First-principles data

Y2InN (P63/mmc)
functional: r²SCAN, from the Fermi surface
mean plasma energy ħω_p: 4.02 eV

ilmenite-type MnSnO3 (R-3)
functional: HSE06
remark: with a line 81% as strong at 304 cm⁻¹
HSE06 frequency of the most intense IR mode: 443 cm^-1